First-principles data

1. G-phase Ti<sub>6</sub>Co<sub>7</sub>Al<sub>16</sub> (110): r2SCAN specific surface energy 2.0 J m⁻²